[r²SCAN+DMFT at 600 K with no U on the anions and a fixed double counting] Co2Hf2SbSn (P321): daylight transmittance of a metal's 10 nm film by DMFT = 22 %, paramagnet's gap in DMFT's optics = 0.0 eV, weight of the conductivity under 0.5 eV by DMFT, as a share of the bands' = 104 %, absorption coefficient at 5000 nm by DMFT = 9.4 per μm, reflectance at 5000 nm by DMFT = 61 %, solar absorptance of a flat surface by DMFT = 47 %